DFT results

intermediate of the gas-phase reaction Hf(N(CH3)2)3Cp + cyclo[NHSiH2NHSiH2] → Hf(NHSiH2NHSiH2N(CH3)2)(N(CH3)2)2Cp, singlet, with both the old and the new bonds, off the path; second reactant: a molecular model of a silazane ring of two Si; surface modeled: silicon nitride by ωB97X-D3(BJ) -> sum of Hirshfeld charges on the atoms of the first reactant 0.18 e